Crystal, Space group, Theory, Enthalpy of formation [eV atom⁻¹]
Mg3Zn2S4Te, P1, AM05, -0.97